We ran HSE06 on monoclinic Be7Mn2O11 (space group P2_1, #4) and found that its maximum on-site magnetic moment is 2.52 Bohr magnetons, its spontaneous magnetization is 0.00 T and its energy of the lowest non-ferromagnetic order relative to the ferromagnetic state is -4 meV per magnetic atom.
We ran LDA on tetragonal Sc3Co2Pd4Sn3 (space group I4/mmm, #139) and found that its maximum on-site magnetic moment is 0.75 Bohr magnetons, its spontaneous magnetization is 0.00 T, its spin polarization ratio at the Fermi energy (absolute value) is 0.00 % and its energy of the lowest non-ferromagnetic order relative to the ferromagnetic state is -5 meV per magnetic atom.
When monoclinic Cu3NiO6 (space group C2/m, #12) is calculated with r2SCAN+U, the maximum on-site magnetic moment is 1.16 Bohr magnetons, the spontaneous magnetization is 0.11 T, the spin polarization ratio at the Fermi energy (absolute value) is 88 % and the energy of the lowest non-ferromagnetic order relative to the ferromagnetic state is 8 meV per magnetic atom.
When orthorhombic CsFeMoO5 (space group Pnna, #52) is calculated with r2SCAN, the maximum on-site magnetic moment is 3.47 Bohr magnetons, the spontaneous magnetization is 0.00 T and the energy of the lowest non-ferromagnetic order relative to the ferromagnetic state is -376 meV per magnetic atom.
When cubic Fe2TaSn (space group Fm-3m, #225) is calculated with r2SCAN, the maximum on-site magnetic moment is 1.92 Bohr magnetons, the spontaneous magnetization is 0.00 T, the spin polarization ratio at the Fermi energy (absolute value) is 0.00 % and the energy of the lowest non-ferromagnetic order relative to the ferromagnetic state is -167.4 meV per magnetic atom.
We ran r2SCAN on MnCuAl2 (space group P4/mmm) (remark: the magnetic order is undecided) and found that its maximum on-site magnetic moment is 3.08 Bohr magnetons, its spontaneous magnetization is 0.64 T and its spin polarization ratio at the Fermi energy (absolute value) is 21 %.
We ran r2SCAN on Co3Al (space group P4/mmm) and found that its maximum on-site magnetic moment is 2.13 Bohr magnetons, its spontaneous magnetization is 1.24 T, its spin polarization ratio at the Fermi energy (absolute value) is 34 % and its energy of the lowest non-ferromagnetic order relative to the ferromagnetic state is 111 meV per magnetic atom.
When tetragonal Mn2Ga3 (space group P4/m, #83) is calculated with r2SCAN, the maximum on-site magnetic moment is 3.42 Bohr magnetons, the spontaneous magnetization is 0.00 T, the spin polarization ratio at the Fermi energy (absolute value) is 0.00 % and the energy of the lowest non-ferromagnetic order relative to the ferromagnetic state is -84 meV per magnetic atom.